Computed values

With ωB97M-V/C-PCM//B3LYP-D4, we obtain for the aqueous cleavage of the Ge-O bond of GeH2(GeH3)-OH (a cluster model of germanium) by F⁻ (microsolvated by 3 extra waters, 1 mol/L etchant, associative route, not the most favorable path found) (remark: this method missed its lab check; rough, as a constrained structure stands in for a saddle) a maximum Gibbs energy rise from the reactants or any minimum to a later transition state at 25 °C of 93.2 kJ mol⁻¹. With r2SCAN-D4/SMD//B3LYP-D4, we obtain for Si nitride Si-N bond cleavage by OH⁻ (Si(NH2)3-N(SiH3)2 cluster, aqueous phase) (plus 3 explicit H2O, etchant conc. 1 M, proceeding associatively) (remark: this method missed its lab check; ωB97M-V's Si-N barriers are far below those from measured etch rates) a maximum Gibbs energy rise from the reactants or any minimum to a later transition state at 25 °C of 58.4 kJ mol⁻¹ and a per-bond log10 TST rate (rate in s⁻¹) for 1 M etchant at T = 25 °C of 2.6. With LC-ωPBE-D3(BJ)/SMD//B3LYP-D4, we obtain for the aqueous cleavage of the Zn-O bond of Zn(OH)(H2O)2-OZn(OH)(H2O)2 (a cluster model of an oxide of In, Ga, Zn or Sn, such as IGZO or ITO) by F⁻ (explicit solvation by 3 further H2O, 1 mol dm⁻³ etchant, mechanism in which the metal first coordinates the new ligand) (remark: this method missed its lab check; the metal has fewer neighbors than in many solids, so may react far more easily than its film; the metal may hold too few waters; ωB97M-V's barriers on metals are below measured ones; forms with a further bridge, which can be much lower, were left out) a maximum Gibbs energy rise from the reactants or any minimum to a later transition state at 25 °C of 33.9 kJ mol⁻¹ and a per-bond log10 TST rate (rate in s⁻¹) for 1 M etchant at T = 25 °C of 6.9. Calculations on aqueous acidic Si–N hydrolysis in a silicon nitride cluster model (ring SiF2NH(SiH2NH)2, site SiF2-NH, acid H3O⁺) (microsolvated by 3 extra waters, 1 mol/L etchant, associative route, not the most favorable path found) with ωB97M-V/SMD//B3LYP-D4 (remark: this method missed its lab check; rough, as a constrained structure stands in for a saddle; ωB97M-V's Si-N barriers are far below those from measured etch rates) yield a maximum Gibbs energy rise from the reactants or any minimum to a later transition state at 25 °C of 58.5 kJ mol⁻¹. Calculations on the aqueous oxidation of the Si-Si bond of SiH(GeH3)(SiH3)-SiH3 (a cluster model of SiGe) by HO2⁻ (with 3 extra water molecules treated explicitly, 1 mol L⁻¹ etchant, oxidation via a multistep mechanism) with r2SCAN-D4/SMD//B3LYP-D4 (remark: this method missed its lab check) yield a maximum Gibbs energy rise from the reactants or any minimum to a later transition state at 25 °C of 34.7 kJ mol⁻¹ and a per-bond log10 TST rate (rate in s⁻¹) for 1 M etchant at T = 25 °C of 6.7. With ωB97M-V/C-PCM//B3LYP-D4, we obtain for Si–O bond cleavage in Si(OH)F2-OSiH3 (a cluster model of SiO2) by HF2⁻ in aqueous solution (plus 4 explicit H2O, etchant conc. 1 M, proceeding associatively) (remark: this method missed its lab check) a Gibbs energy of activation at 25 °C taken as the largest increase from the reactants or any preceding minimum on or off the reaction path of 31.1 kJ mol⁻¹ and a per-bond log10 TST rate (rate in s⁻¹) for 1 M etchant at T = 25 °C of 7.3. With ωB97M-V/C-PCM//B3LYP-D4, we obtain for the aqueous cleavage of the Hf-O bond of Hf(OH)3-OY(OH)2(H2O) (a cluster model of doped or mixed HfO2) by OH⁻ (3 further explicit waters, etchant at 1 mol/L, hydrolysis) (remark: this method missed its lab check; the metal has fewer neighbors than in many solids, so may react far more easily than its film; the metal may hold too few waters; ωB97M-V's barriers on metals are below measured ones; forms with a further bridge, which can be much lower, were left out) a maximum Gibbs energy rise from the reactants or any minimum to a later transition state at 25 °C of 80.6 kJ mol⁻¹ and a per-bond log10 TST rate (rate in s⁻¹) for 1 M etchant at T = 25 °C of -1.3. With r2SCAN-D4/SMD//B3LYP-D4, we obtain for the aqueous cleavage of the Si-C bond of SiF-CH2 at a corner of the cage Si4(CH2)6, whose other corners bear H (a cluster model of SiC) by water (associative route in pure H₂O, 3 explicit waters in addition to the reactants) (remark: this method missed its lab check) a maximum Gibbs energy rise from the reactants or any minimum to a later transition state at 25 °C of 177.6 kJ mol⁻¹ and a log10(k_Eyring/s⁻¹) per bond at 25 °C in pure water of -18.3. With r2SCAN-D4/SMD//B3LYP-D4, we obtain for Si nitride Si-N bond cleavage by HF2⁻ (Si(NHSiH3)2F-NHSiH3 cluster, aqueous phase) (plus 3 explicit H2O, etchant conc. 1 M, proceeding associatively) (remark: this method missed its lab check; ωB97M-V's Si-N barriers are far below those from measured etch rates) a maximum Gibbs energy rise from the reactants or any minimum to a later transition state at 25 °C of 31.8 kJ mol⁻¹ and a per-bond log10 TST rate (rate in s⁻¹) for 1 M etchant at T = 25 °C of 7.2. Calculations on the aqueous oxidation of the Ge-Ge bond of GeH(GeH3)(OH)-GeH3 (a cluster model of germanium) by peracetic acid (3 further explicit waters, etchant at 1 mol/L, multistep oxidation) with PBE0-D3(BJ)/SMD//B3LYP-D4 (remark: this method missed its lab check; ωB97M-V's barriers for Ge and SiGe are far above those from measured etch rates) yield a maximum Gibbs energy rise from the reactants or any minimum to a later transition state at 25 °C of 93.6 kJ mol⁻¹ and a per-bond log10 TST rate (rate in s⁻¹) for 1 M etchant at T = 25 °C of -3.6. Calculations on the Si-N bond-breaking reaction in wet etching of silicon nitride by aqueous HF plus H3O⁺ (cluster model Si(OH)F2-NHSiH3) (associative route in 1 M pre-associated etchant with 3 extra explicit solvent waters, an alternative to the lowest-lying route located) with PBE0-D3(BJ)/SMD//B3LYP-D4 (remark: this method missed its lab check; rough, as a constrained structure stands in for a saddle; ωB97M-V's Si-N barriers are far below those from measured etch rates) yield a maximum Gibbs energy rise from the reactants or any minimum to a later transition state at 25 °C of 54.1 kJ mol⁻¹. With ωB97M-V/C-PCM//B3LYP-D4, we obtain for the aqueous cleavage of the Ga-P bond of GaCl2(H2O)-PH2 (a cluster model of GaP) by HBr (3 further explicit waters, etchant at 1 mol/L, its parts already together, a path on which the metal first binds the new group) (remark: this method missed its lab check; the metal has fewer neighbors than in many solids, so may react far more easily than its film; the metal may hold too few waters; ωB97M-V's barriers on metals are below measured ones) a maximum Gibbs energy rise from the reactants or any minimum to a later transition state at 25 °C of 38.9 kJ mol⁻¹ and a log10(k_Eyring/s⁻¹) per bond at 25 °C with 1 mol/L pre-associated etchant of 6.0. Calculations on the aqueous cleavage of the Si-C bond of SiF3-CH3 (a cluster model of a low-k organosilicate) by OH⁻ (4 further explicit waters, etchant at 1 mol/L, an alternative to the lowest path found, associative path) with PBE0-D3(BJ)/SMD//B3LYP-D4 (remark: this method missed its lab check) yield a maximum Gibbs energy rise from the reactants or any minimum to a later transition state at 25 °C of 133.3 kJ mol⁻¹. With LC-ωPBE-D3(BJ)/SMD//B3LYP-D4, we obtain for the reaction of SiCl2(OH)-Cl with aqueous H3O⁺ that breaks the Si-Cl bond by acid hydrolysis (plus 3 explicit H2O, etchant conc. 1 M, proceeding associatively) (remark: this method missed its lab check; probably too high, as the hydronium must stay beside the bond) a maximum Gibbs energy rise from the reactants or any minimum to a later transition state at 25 °C of 74.6 kJ mol⁻¹ and a per-bond log10 TST rate (rate in s⁻¹) for 1 M etchant at T = 25 °C of -0.3. Calculations on the aqueous cleavage of the B-F bond of [B(OH)F2-F]⁻ by water (helped by HF) (3 further explicit waters, etchant at 1 mol/L, dissociative path) with ωB97M-V/C-PCM//B3LYP-D4 (remark: this method missed its lab check; rough, as its top isn't a saddle) yield a maximum Gibbs energy rise from the reactants or any minimum to a later transition state at 25 °C of 82.5 kJ mol⁻¹ and a per-bond log10 TST rate (rate in s⁻¹) for 1 M etchant at T = 25 °C of -1.7. With ωB97M-V/C-PCM//B3LYP-D4, we obtain for the aqueous cleavage of the Ti-O bond of Ti(OH)2F-OTi(OH)3 (a cluster model of TiO2) by water (3 further explicit waters, in pure water, hydrolysis) (remark: this method missed its lab check; the metal has fewer neighbors than in many solids, so may react far more easily than its film; the metal may hold too few waters; ωB97M-V's barriers on metals are below measured ones; forms with a further bridge, which can be much lower, were left out) a maximum Gibbs energy rise from the reactants or any minimum to a later transition state at 25 °C of 43.1 kJ mol⁻¹ and a log10(k_Eyring/s⁻¹) per bond at 25 °C in pure water of 5.2. With r2SCAN-D4/SMD//B3LYP-D4, we obtain for the aqueous cleavage of the As-O bond of As(OH)2-OAs(OH)2 (a cluster model of the native oxide of a III-V compound of As) by HCl (with 3 extra waters treated explicitly, 1 mol L⁻¹ preassembled etchant, direct pathway involving no adduct) (remark: this method missed its lab check) a maximum Gibbs energy rise from the reactants or any minimum to a later transition state at 25 °C of 41.8 kJ mol⁻¹ and a log10(k_Eyring/s⁻¹) per bond at 25 °C with 1 mol/L pre-associated etchant of 5.5. Calculations on the SiH-NH + HF/H3O⁺ reaction (aq, Si–N cleavage, corner site of the Si4(NH)6 cage model of silicon nitride, other corners bearing H) (3 additional explicit water molecules, 1 M preassociated etchant, direct pathway without an adduct, not the lowest pathway found) with LC-ωPBE-D3(BJ)/SMD//B3LYP-D4 (remark: this method missed its lab check; ωB97M-V's Si-N barriers are far below those from measured etch rates) yield a maximum Gibbs energy rise from the reactants or any minimum to a later transition state at 25 °C of 0.4 kJ mol⁻¹. With r2SCAN-D4/SMD//B3LYP-D4, we obtain for HF-induced splitting of Si(OSiH3)(OH)F-OSiH3 (SiO2 model cluster) at its Si–O bond with H3O⁺ as co-reactant under aqueous conditions (explicit solvation by 3 extra waters, 1 molar etchant in preassociated form, associative channel) (remark: this method missed its lab check) a maximum Gibbs energy rise from the reactants or any minimum to a later transition state at 25 °C of 52.4 kJ mol⁻¹ and a log10(k_Eyring/s⁻¹) per bond at 25 °C with 1 mol/L pre-associated etchant of 3.6. Calculations on the aqueous cleavage of the Si-O bond of Si(C2H5)(OH)2-OSiH3 (a cluster model of a low-k film or a silane's monolayer) by HF2⁻ (plus 3 explicit H2O, etchant conc. 1 M, proceeding associatively) with PBE0-D3(BJ)/SMD//B3LYP-D4 (remark: this method missed its lab check; a lower path may exist) yield a maximum Gibbs energy rise from the reactants or any minimum to a later transition state at 25 °C of 68.2 kJ mol⁻¹ and a per-bond log10 TST rate (rate in s⁻¹) for 1 M etchant at T = 25 °C of 0.8. With ωB97M-V/C-PCM//B3LYP-D4, we obtain for the cleavage of the Si–N bond of the silicon nitride cluster model Si(NH2)3-N(SiH3)2 by HCl in aqueous solution (with 3 extra waters treated explicitly, 1 mol L⁻¹ preassembled etchant, direct pathway involving no adduct) (remark: this method missed its lab check; probably overstates the barrier, as another protonated group would leave first; ωB97M-V's Si-N barriers are far below those from measured etch rates) a Gibbs energy of activation at 25 °C taken as the largest increase from the reactants or any preceding minimum on or off the reaction path of 175.0 kJ mol⁻¹ and a log10(k_Eyring/s⁻¹) per bond at 25 °C with 1 mol/L pre-associated etchant of -17.9. With PBE0-D3(BJ)/SMD//B3LYP-D4, we obtain for the aqueous oxidation of the Si-Si bond of SiH2(OH)-Si(GeH3)3 (a cluster model of SiGe) by peracetic acid (extra explicit H2O: 3, etchant: 1 mol/L, path: alternative to lowest found, mechanism: multistep oxidation) (remark: this method missed its lab check) a maximum Gibbs energy rise from the reactants or any minimum to a later transition state at 25 °C of 72.2 kJ mol⁻¹. With PBE0-D3(BJ)/SMD//B3LYP-D4, we obtain for the aqueous cleavage of the Ge-S bond of Ge(OH)3-SGeH3 (a cluster model of sulfur-passivated germanium) by H3PO4 (plus 3 explicit H2O, etchant conc. 1 M, proceeding associatively) (remark: this method missed its lab check) a maximum Gibbs energy rise from the reactants or any minimum to a later transition state at 25 °C of 73.9 kJ mol⁻¹ and a per-bond log10 TST rate (rate in s⁻¹) for 1 M etchant at T = 25 °C of -0.2. With r2SCAN-D4/SMD//B3LYP-D4, we obtain for aqueous Si–N bond cleavage by HF2⁻ at a SiF-NH corner site of the Si4(NH)6 cage model of silicon nitride (other corners H-terminated) (microsolvated by 3 extra waters, 1 mol/L etchant, associative route, not the most favorable path found) (remark: this method missed its lab check; ωB97M-V's Si-N barriers are far below those from measured etch rates) a maximum Gibbs energy rise from the reactants or any minimum to a later transition state at 25 °C of 56.1 kJ mol⁻¹.